Calculated properties

rev-vdW-DF2 with HSE06 band edges gives an interstitial Cl atom in Al5O12Y3 garnet (μi = μi(pure element) for every species) (remark: a lower state may be missing; the guest may have taken a host atom's site; not checked against measurements) a defect formation energy E^f for a mid-gap Fermi level of 5.12 eV and a ground-state defect charge for EF − EV = Eg/2 of -1 e. r2SCAN+rVV10 with HSE06 band edges predicts that Bi on B's site in h-BN [P63/mmc] (with the pure elements as reservoirs) (remark: not converged with the cell's size; not checked against measurements) has a defect formation energy E^f for a mid-gap Fermi level of 7.54 eV and a ground-state defect charge for EF − EV = Eg/2 of 0.00 e. HSE06 hybrid DFT predicts that interstitial Al in Ta3N5 [Cmcm] (with the pure elements as reservoirs) (remark: a lower state may be missing; not checked against measurements) has a defect formation energy E^f for a mid-gap Fermi level of -1.95 eV, a ground-state defect charge for EF − EV = Eg/2 of 3 e and a formation energy in the +3 charge state with the Fermi level at the valence band maximum of -5.36 eV. r2SCAN with HSE06 band edges gives substitutional Ge on the W site in monoclinic O3W [P2_1/c, no. 14] (μi = μi(pure element) for every species) (remark: not checked against measurements) a defect formation energy E^f for a mid-gap Fermi level of 6.02 eV and a ground-state defect charge for EF − EV = Eg/2 of -2 e. rev-vdW-DF2 with HSE06 band edges gives interstitial N in 3C-SiC [F-43m] (with the pure elements as reservoirs) (remark: a lower state may be missing; not checked against measurements) a defect formation energy E^f for a mid-gap Fermi level of 4.29 eV and a ground-state defect charge for EF − EV = Eg/2 of 1 e. r2SCAN with HSE06 band edges gives interstitial P in tetragonal PbTiO3 [P4mm] (with the pure elements as reservoirs) (remark: a lower state may be missing; not checked against measurements) a defect formation energy E^f for a mid-gap Fermi level of 1.44 eV and a ground-state defect charge for EF − EV = Eg/2 of 3 e. HSE06 hybrid DFT gives substitutional H on the O site in wurtzite BeO (μi = μi(pure element) for every species) (remark: not checked against measurements) a defect formation energy E^f for a mid-gap Fermi level of 6.55 eV, a ground-state defect charge for EF − EV = Eg/2 of 1 e, a formation energy in the +1 charge state with the Fermi level at the valence band maximum of 1.77 eV and a formation energy in the -1 charge state with the Fermi level at the valence band maximum of 15.91 eV. r2SCAN with HSE06 band edges predicts that substitutional K on the Zr site in baddeleyite (O2Zr) (μi = μi(pure element) for every species) (remark: not checked against measurements) has a defect formation energy E^f for a mid-gap Fermi level of 9.28 eV and a ground-state defect charge for EF − EV = Eg/2 of -3 e. r2SCAN with HSE06 band edges gives an interstitial N atom in α-Ga2O3 (μi = μi(pure element) for every species) (remark: a lower state may be missing; not checked against measurements) a defect formation energy E^f for a mid-gap Fermi level of 5.80 eV and a ground-state defect charge for EF − EV = Eg/2 of 1 e. r2SCAN+rVV10 with HSE06 band edges gives an interstitial N atom in zinc blende AsIn [F-43m, no. 216] (μi = μi(pure element) for every species) (remark: a lower state may be missing; not checked against measurements) a defect formation energy E^f for a mid-gap Fermi level of 2.88 eV and a ground-state defect charge for EF − EV = Eg/2 of 1 e. HSE06 hybrid DFT gives an interstitial Mn atom in corundum (Al2O3) (μi = μi(pure element) for every species) (remark: a lower state may be missing; a hybrid suits this metal reservoir poorly; not checked against measurements) a defect formation energy E^f for a mid-gap Fermi level of 5.08 eV, a ground-state defect charge for EF − EV = Eg/2 of 2 e, a formation energy in the +4 charge state with the Fermi level at the valence band maximum of -6.78 eV, a formation energy in the +3 charge state with the Fermi level at the valence band maximum of -5.89 eV, a formation energy in the +2 charge state with the Fermi level at the valence band maximum of -3.02 eV and a formation energy in the +1 charge state with the Fermi level at the valence band maximum of 1.80 eV. rev-vdW-DF2 with HSE06 band edges predicts that substitutional N on the Te site in sphalerite TeZn (μi = μi(pure element) for every species) (remark: not checked against measurements) has a defect formation energy E^f for a mid-gap Fermi level of 1.23 eV and a ground-state defect charge for EF − EV = Eg/2 of -1 e.